formula, system, theory, remark, result
bare Mo(110), "MoCl5 adsorbed on a full inhibitor layer of ethanol (bound by EtOH → C2H5O* + ½ H2; 5.9 per nm²), less one molecule per cell,, 1.54 nm² cell", optB88-vdW//r²SCAN+rVV10, "not checked against measurements; the inhibitors move aside, over an unknown barrier; the reference layer relaxed to a lower form", molecular adsorption energy (negative if bound) -4.80 eV
the aqueous cleavage of the Si-O bond of Si((CH2)3NH2)(OH)2-OSiH3 (a cluster model of a low-k film or a silane's monolayer) by HF2⁻, "3 further explicit waters, etchant at 1 mol/L, associative path", ωB97M-V/SMD//B3LYP-D4, this method missed its lab check, gas-phase electronic part of the Gibbs energy barrier at 25 °C -10.9 kJ/mol; continuum solvation part of the Gibbs energy barrier at 25 °C 61.5 kJ/mol; zero-point part of the Gibbs energy barrier at 25 °C -2.2 kJ/mol; thermal enthalpy part of the Gibbs energy barrier at 25 °C -1.8 kJ/mol; entropic (-TΔS) part of the Gibbs energy barrier at 25 °C 5.0 kJ/mol